Calculated properties

vdW-DF3-opt2 run on Ca3GeO8Sr3 (space group C2/m) finished: atomic volume = 15.4 Å3/atom